Calculated properties

* HfTiNbN3 in Imm2, no. 44: PET-OMat-S (machine-learned potential) volume 11 Å³/atom
* (11-20)-oriented YLuSe2F2 surface in R-3m, no. 166, 8.1 Å film: PBEsol electron affinity 3.1 eV